CrLi₂RbO₄ (No. 121), ferromagnetic (110) sheets with alternating magnetization
functional: PBEsol
magnetic moment per atom: 0.00 μB/atom